Computed values

## gaseous Fe(C6H6)(C4H6)⁺, doublet, cation of: (benzene)(butadiene)iron
B2GP-PLYP-D3(BJ)//ωB97X-D3(BJ) results
remark: spin-contaminated
electronic energy of the quartet relative to the doublet: 0.07 eV